Simulation summary

HSE run on YAg4In in F-43m, #216 (remark: doubtful: the average over energy may be far from the value at the Fermi level itself, and can even change the other way) finished: density of states within about 0.2 eV of the Fermi level = 0.104 states/eV per atom
HSE run on CdAg3 in P-6m2, #187 finished: volume = 18.5 Å³/atom
HSE run on Sn3Si5 in I-42m finished: transverse speed of sound in a polycrystal = 3.423 km/s, elastic Debye temperature = 385.4 K
SevenNet-l3i5 (machine-learned potential) run on TaNb2IrNi2 in I4/mmm (remark: doubtful: it relaxed to a cell whose proportions differ from the given one's by over 8%) finished: highest zone-centre vibration of the computed cell = 159.3 cm⁻¹
MACE-MPA-0 (machine-learned potential) run on LiFeZr2O6 in R3, #146 finished: volume = 12.0 Å³/atom
GGA-PBEsol run on Mg4TaVAs6 in Cm, #8 finished: transverse speed of sound in a polycrystal = 1.367 km/s, elastic Debye temperature = 157.3 K
r²SCAN run on PdSn in Cmcm finished: formation energy = -0.42 eV/atom
AM05 run on ordered W0.5Mo0.5O3 in R3m, #160, -1% [0001] uniaxial strain finished: volume = 14.0 Å³/atom
GGA-PBEsol run on Ta2NbN3 in P63/mmc finished: elastic constant C33 = 831.8 GPa, elastic constant C44 = 288.7 GPa, Poisson's ratio (Hill average) = 0.243, longitudinal speed of sound in a polycrystal = 6.970 km/s, transverse speed of sound in a polycrystal = 4.058 km/s, elastic Debye temperature = 610.0 K
r²SCAN run on fluorite-type CrO2 in Fm-3m finished: lowest optical phonon at the zone centre (negative if imaginary) = 385.5 cm⁻¹
HSE run on SiGeN2O in P1, +0.75% biaxial strain in the (001) plane finished: longest distance from Si to its first shell of neighbours = 1.748 Å, strain normal to the (001) plane = -0.330 %
DSH run on AuInTe2 in P1, #1, biaxially strained by -1.6% in the (001) plane finished: calculated band gap = 1.57 eV